Computed values

HfS2 in space group P-3m1 doped to 3.1×10²⁰ cm⁻³ with Ta on the Hf sublattice (2.08% of sites) (layered bulk crystal, periodic neutral dopants, pristine r2SCAN+rVV10 cell, no SOC) was studied in TASK on r²SCAN+rVV10 geometries (remark: not checked against measurements; other states lie between the host-like edges), where its calculated change in the gap between the host-like VBM and CBM on doping equals -0.032 eV.
Within r²SCAN+rVV10, tetragonal P42/nmc Hf0.5Zr0.5O2 with Al and P substituting 6.25% and 6.25% of the cations, respectively (σ = 0, single SQS configuration, Hf14Zr14Al2P2O64) (remark: this method missed its lab check; the tetragonal cell is distorted, and is tetragonal only on average) is found to have a direction-averaged clamped-strain static permittivity of 28.3, a lowest principal low-frequency permittivity at constant strain, electronic plus ionic of 19.7, an intermediate principal static dielectric constant (strain-clamped) of 30.0 and a highest principal component of the static clamped-strain permittivity of 35.2.
The Cl–F complex (Cl_O–F_O) in monoclinic zirconium oxide (space group #14) (charge +1, spin 1/2, on the O site with 3 Zr at a mean 2.09 Å and the O site with 3 Zr at a mean 2.09 Å, about C1 symmetry, nucleus: Zr with 5 O at 2.11 to 2.21 Å, 1 F at 2.30 Å and 1 Cl at 2.45 Å, with the most spin) was studied in HSE06 hybrid DFT, where its local spin population from Voronoi analysis equals 0.472 electrons, its Ns↑ − Ns↓ in the atom's PAW sphere equals 0.038 electrons, its p contribution to the site's PAW-sphere spin magnetisation equals -0.001 electrons, its d-orbital spin population in the atom's PAW sphere equals 0.358 electrons and its atomic f spin population ρf (PAW sphere) equals 0.001 electrons.
Within r²SCAN-D4/SMD//B3LYP-D4 with 12 explicit outer waters, the aqueous [Cu(H2PO4)2(H2O)3]/[Cu(H2PO4)2(H2O)]⁻ couple with release of 2 H2O (ligand, in any protonation state: phosphate) (remark: the method's mean absolute error on like measurements is 0.30 V) is found to have a standard-state reduction potential referenced to SHE of -0.33 V.
A Ti atom (in C6H18N3Ti; bonded to 3 N, and to 3 N of the surface) of reacted Ti(NMe2)4 (split into C6H18N3Ti (on N and Si) and C2H6N (on Si)) on bare β-Si3N4(0001) (coverage 0.67 per nm²) was studied in r²SCAN+rVV10 (remark: the surface is metastable, as it has a lower form; other products may be lower), where its Ti-N bond length (min) equals 1.96 Å, its max. Ti-N bond distance equals 2.41 Å, its minimum Ti–N bond distance to the substrate equals 2.13 Å, its Ti-N bond length to surface (max) equals 2.34 Å and its height above the topmost non-hydrogen atom of the adsorbate-free surface equals 0.9 Å.
RuO3 adsorbed on Al/Ru-terminated RuAl(110) was studied in r²SCAN+rVV10//rev-vdW-DF2 (remark: the same calculation in rev-vdW-DF2 missed its lab check; some starts fell apart, so it may be short-lived; the slab's lower magnetic state isn't used), where its surface binding energy of the adsorbate, Eb (negative if bound) equals -5.89 eV and its E_f [reference phases: Ru(s), H2O(g), H2(g)] equals 0.82 eV.
The etch reaction LaCl3(s) + 3 iPrOH(g) → La(OiPr)3(g) + 3 HCl(g) of bulk LaCl3 (space group P63/m) was studied in rev-vdW-DF2//r²SCAN+rVV10 (remark: only r2SCAN+rVV10 has a lab check's verdict), where its overall reaction energy, normalized per atom removed equals 4.67 eV.
Within DD-PBE0 on HSE06 geometries, the vacancy–F complex (V_Ge–F_i) in diamond-cubic germanium (at the measured lattice, charge -1, spin 1, about Cs symmetry, nucleus: Ge with 3 Ge at 2.45 to 2.50 Å and 1 F at 2.74 Å, with the most spin, mean of 2 alike) (remark: the ground state is unsure; probably depends on the cell's size; the isotropic part lacks core polarization) is found to have an a_iso(⁷³Ge) of -97.5 MHz and an anisotropic ⁷³Ge hyperfine coupling constant b (A∥ = a + 2b) of -5.93 MHz.
The band of the symmetric Si-Cl stretch of Cl bonded to Si (mixed with the Hf-O stretch of O bonded to Hf and Si; Si-Si stretch of Si bonded to three Cl and Si; the higher in wavenumber of 2 such; one mode per cell) at the reacting site after the step O-H* + Si2Cl6 → O-Si(SiCl3)Cl2* + HCl (SiCl3 = trichlorosilyl) on hydroxylated m-HfO2(-111) (2.3 terminal OH and 2.3 μ-OH per nm²) (lateral cell size 1.3 nm²) was studied in rev-vdW-DF2 (remark: not checked against measurements; the product may have lower forms), where its infrared intensity per cell for polarization perpendicular to the surface equals 87 km/mol.
Within TASK, a Si dangling bond (backed by three Si, a centre of the Pb family) with N in place of the Si near the interface of SiO2 layer on Si0.75Ge0.25(110) strained to match silicon in-plane (within Si0.75Ge0.25, 1.0 Å from interface no. 1) (remark: one site in one model; shallow levels aren't counted) is found to have a lowest-energy charge state over the entire Si0.75Ge0.25 bandgap of 0.00 e.
interstitial H in amorphous In-Ga-Mg-O with an In:Ga:Mg atomic ratio of 1:1:1 (154-atom supercell, sample 1, EF at the CBM, referenced to ½H2) was studied in HSE06 hybrid DFT (remark: a learned potential made the glass; the activation energy is too high, to judge by measurements on In-Ga-Zn oxides; corrected for the glass's own relaxation), where its formation energy of the most stable site plus percolation barrier for migration, charge +1 equals 0.68 eV.
Within DFT-LDA, calcium and tin co-doped zinc blende AlN, 8.33 at.% Ca and 8.33 at.% Sn on the cation sublattice (σ = 0, single SQS configuration, Al40Ca4Sn4N48) (remark: not checked against measurements) is found to have an energy relative to the wurtzite phase of 34.5 meV per formula unit.
The Ga–La complex (Ga_Hf–La_Zr) in ordered Hf0.5Zr0.5O2 (space group #7) (polar orthorhombic phase, Hf and Zr in alternate (001) planes, charge -1, spin 1/2, about C1 symmetry, nucleus: O with 1 Ga at 1.93 Å, 1 Zr at 2.10 Å, 1 O at 2.13 Å and 1 La at 2.43 Å, 2.13 Å from the atom with the most spin) was studied in PBEsol on HSE06 geometries (remark: this charge is never the stable one; the sign means little, as η is near 1), where its ¹⁷O CQ equals -5.04 MHz.
The reaction Ge-Se + H2 → Ge-H + H-Se of one molecule with one Ge-Se bond in amorphous GeSe (at the bond with the lowest transition state found) was studied in rev-vdW-DF2 on r²SCAN+rVV10 geometries (remark: barely checked against measurements; a learned potential made the glass; probably about 0.2 eV too low, to judge by coupled cluster on molecules; a higher saddle may lie on the way), where its activation energy relative to the molecule's lowest-energy state next to the bond equals 0.87 eV.
Within GGA-PBEsol, an interstitial Cl atom (Cl_i) in cubic gallium(III) arsenide (in the lowest-energy configuration along its migration path) (remark: the same calculation in r2SCAN missed its lab check) is found to have an elastic dipole P at charge -1, Fermi level at the valence band maximum, with Pij = P δij (positive for expansion of the host) of 10.8 eV.
Within BEEF-vdW on rescaled rev-vdW-DF2 geometries, near-surface diffusion of F away from the bulk in Co/Si-terminated CoSi(100) (surface coverage of 5.1 F atoms per nm², 4 per supercell, most weakly adsorbed atom going from its most favorable site no deeper than 2.15 Å to its most favorable surface site, the rest left on the surface) (remark: not checked against measurements; the saddle leads to a state with another adatom moved) is found to have an overall energy barrier without zero-point correction of 0.03 eV.
Zn on Pt's site in PtAl2 (space group Fm-3m) (rich limits set by the pure elements or spontaneous vacancies, ignoring other compounds) was studied in PBEsol on r²SCAN geometries (remark: not checked against measurements), where its solution energy of Zn under Pt-rich conditions, relative to bulk Zn equals 2.39 eV and its solution energy of Zn under Al-rich conditions, relative to bulk Zn equals -0.21 eV.
Cl trapped at a vacancy of Si in WSi2 (space group I4/mmm) (Cl next to 5 W and 5 Si) was studied in r2SCAN meta-GGA, where its energy quantum of the softest of the three localised chlorine vibrations with the host held fixed equals 30 meV, its ħω_2 of Cl in the frozen host (ω1 ≤ ω2 ≤ ω3) equals 30 meV and its highest vibrational mode energy ħω of Cl (host atoms fixed) equals 36 meV.
Within r²SCAN+rVV10, polar orthorhombic (Pca21) HfO2 with Y on 6.25% of the cation sites and compensating vacancies on 1.56% of the O sites ((111) film at 0% biaxial strain, one quasi-random Hf30Y2O63 cell, uniform polarization reversal with the polar and spacer layers swapping roles) is found to have a volume per cation at the transition state of 33.37 Å³ and a calculated band gap Eg (at the transition state) of 4.27 eV.
One impact of a neutral 25 eV Ar atom on amorphous SiO2 with OSiMe3 and OH coverages of 2.1 and 2.1 nm⁻² respectively (polar angle 0°, aim 0.1 Å from highest Si, trajectory clearing an H at 1.8 Å above the top by 1.55 Å and an H at 1.9 Å above the top by 1.67 Å, T_slab = 0 K) was studied in r²SCAN molecular dynamics (remark: the total energy wasn't well conserved; one trajectory, not a mean; a learned potential made the glass), where its highest single-atom oxygen recoil energy in the target equals 4.78 eV, its highest single-atom silicon recoil energy in the target equals 4.92 eV, its highest single-atom hydrogen recoil energy in the target equals 1.50 eV and its highest single-atom carbon recoil energy in the target equals 2.58 eV.
Within r²SCAN with half a core hole, a hydroxyl's O at interstitial H (charge +1) in amorphous In-Ga-Zn oxide (In:Ga:Zn = 3:2:1) (remark: such values missed their lab check; a learned potential made the glass; some sites include a lasting rearrangement of the glass) is found to have a 1-standard-deviation spread in the center of gravity of the O K-edge absorption spectrum over 32 sites of 0.25 eV, a centre of gravity of the oxygen K-edge absorption spectrum in the range 528–548 eV (broadened by 1 eV, calibrated to the experimental ZnO peak), mean for the 3 sites with 1 Ga and 1 Zn nearest neighbours of 540.07 eV, an O K-edge XAS centroid (528–548 eV, 1 eV broadening, calibrated to the measured ZnO peak, averaged over the 4 O sites bonded to 2 In) of 539.90 eV, a centre of gravity of the oxygen K-edge absorption spectrum in the range 528–548 eV (broadened by 1 eV, calibrated to the experimental ZnO peak), mean for the 8 sites with 2 In and 1 Ga nearest neighbours of 540.12 eV, a centre of gravity of the oxygen K-edge absorption spectrum in the range 528–548 eV (broadened by 1 eV, calibrated to the experimental ZnO peak), mean for the 4 sites with 2 In and 1 Zn nearest neighbours of 539.95 eV and a centre of gravity of the oxygen K-edge absorption spectrum in the range 528–548 eV (broadened by 1 eV, calibrated to the experimental ZnO peak), mean for the 5 sites with 1 In and 1 Ga nearest neighbours of 540.19 eV.
An As dopant on an O site (As_O) in α-gallia (space group #167) was studied in HSE06 hybrid DFT (remark: an unsure finite-size correction; the carriers may be the host's own; a charge may not be stable; the host's gap may be too narrow; not checked against measurements), where its transition level ε(7+/5+) measured from the VBM equals 0.45 eV and its transition level ε(7+/5+) measured down from the CBM equals 4.19 eV.
Within GGA-PBEsol, Cu diffusion along the Σ7 (0001) twist grain boundary in hcp Ru (remark: the same calculation in r2SCAN missed its lab check) is found to have a ΔE for moving the solute from its most stable bulk Ru site to the segregation site (negative = downhill) of -0.58 eV.
water-induced In–N bond scission in aqueous In(OH)F(H2O)-NHIn(OH)2(H2O) (a molecular model of InN) (hydrolysis in pure H₂O, 3 explicit waters in addition to the reactants) was studied in ωB97M-V/C-PCM//B3LYP-D4 (remark: this method missed its lab check; the metal has fewer neighbors than in many solids, so may react far more easily than its film; the metal may hold too few waters; ωB97M-V's barriers on metals are below measured ones; forms with a further bridge, which can be much lower, were left out), where its Gibbs free energy of activation ΔG‡ at 25 °C for the greatest climb from the reactants or any previously reached minimum equals 66.1 kJ mol⁻¹ and its log10 of the reaction rate per bond in 1/s from the Eyring equation for pure water at 25 °C equals 1.2.
One impact of a neutral 50 eV Kr atom on Si(100)-(2×1), with one Cl on each dimer atom (incident along the normal, on a line that passes 1.91 Å from Si 1.2 Å below the top and 0.14 Å from Si 2.5 Å below the top, slab at 0 K, depths below the host's highest atom, negative above it) was studied in r²SCAN molecular dynamics (remark: one trajectory, not a mean), where its shortest projectile–atom distance in the 1.2 fs snapshot equals 3.80 Å, its shortest projectile–atom distance in the 7.3 fs snapshot equals 3.35 Å, its shortest projectile–atom distance in the 13.3 fs snapshot equals 2.98 Å, its shortest projectile–atom distance in the 19.4 fs snapshot equals 2.73 Å, its shortest projectile–atom distance in the 25.6 fs snapshot equals 2.64 Å and its shortest projectile–atom distance in the 31.8 fs snapshot equals 2.74 Å.
Within r²SCAN+rVV10, the reaction Zr(OCH3)4* → Zr vacancy + Zr(OCH3)4(g) at a top Zr atom (originally bonded to 6 F) on ZrF4(-111) in the β phase (lateral cell area of 1.80 nm²) (remark: not checked against measurements; a state may be metastable) is found to have an energy change on desorption of the etch product of 3.45 eV.
H3PO4-assisted hydrolysis of the Si–O bond in Si(OH)3-OHf(OH)3 (hafnium silicate cluster model) in aqueous solution (3 additional explicit H₂O, etchant at 1 mol L⁻¹, associative reaction path) was studied in r²SCAN-D4/SMD//B3LYP-D4 (remark: this method missed its lab check; in ωB97M-V/SMD it lies below a neighboring minimum, so is no barrier from that side; includes the metal's uptake of water; the metal may hold too few waters; forms with a further bridge, which can be much lower, were left out), where its ΔG_TS1 vs. isolated reactants (Si–O bond making plus 2 H transfers, T = 25 °C) equals -13.3 kJ mol⁻¹ and its relative free energy of TS2 at 25 °C (Si-O cleavage, separated reactants taken as zero) equals -2.6 kJ mol⁻¹.
Zn on Sn's site in rutile SnO2 (space group P42/mnm) (charge 0, spin 1, about C2v symmetry, nucleus: Sn with 6 O at 1.99 to 2.16 Å, 2.16 Å from the atom with the most spin, mean of 2 alike) was studied in DD-PBE0 on HSE06 geometries (remark: a lower, rearranged state exists; the isotropic part lacks core polarization), where its a_iso(¹¹⁹Sn) equals 62.1 MHz and its ¹¹⁹Sn dipolar hyperfine coupling T (A∥ = a_iso + 2T) equals 3.13 MHz.
Si on La's site next to Sr on La's site in hexagonal La2O3 (space group P-3m1) (charge +1, spin 1/2, about C1 symmetry, nucleus: Sr with 6 O at 2.40 to 2.78 Å, part of the defect, 5.51 Å from the atom with the most spin) was studied in PBEsol on HSE06 geometries (remark: a lower, rearranged state exists; the isotropic part lacks core polarization), where its strontium-87 Fermi-contact hyperfine coupling equals 0.30 MHz and its b(⁸⁷Sr) (hyperfine convention A∥ = a + 2b) equals -0.07 MHz.
Within r²SCAN + Kubo-Greenwood on PBEsol geometries, random substitution of tantalum by nickel in tantalum metal (Ta) (space group #229) (12.0 defects per 100 lattice sites, static lattice, directionally averaged) is found to have a ρ0 of 52.5 μΩ·cm and a residual electrical resistivity normalized by defect concentration of 4.4 μΩ cm per % of sites.
Within harmonic transition-state theory on RPBE//rev-vdW-DF2, the reaction H2O2* → 2 OH* on Mo(110) precovered with 2.9 (CH3)3CN per nm² (1.75 nm² cell) (remark: no saddle, as the path falls straight to the products; may be too fast, as any rise to the separated fragments isn't counted; a reactant or product has no intact minimum) is found to have a log₁₀(k_−1/s⁻¹), reverse step, per site with θ = 1 for each reacting adsorbate, T = 300 °C of -29.2.
Within HSE06 hybrid DFT, a Zn dopant on a Ti site (Zn_Ti) in anatase titania (net spin moment: 2 μB for charge +2, 1 μB for charge +1) (remark: the same atoms are lower as another defect; the carrier changes its orbital on the way; the host also self-traps holes; from an extrapolated curve; such barriers missed their lab check, and real ones can be far lower) is found to have a classical barrier for hole capture at charge state +1 (configuration-coordinate diagram) of 0.08 eV.